First-principles data

* MnO₆SnTi [P4₂nm]: r2SCAN+U electron occupation of the 5p subshell per tin atom 0.8, centre of gravity of the occupied Sn 5p states with respect to the top of the valence band -4.51 eV, electron occupation of the 2p subshell per oxygen atom 5.0, centre of gravity of the occupied O 2p states with respect to the top of the valence band -2.92 eV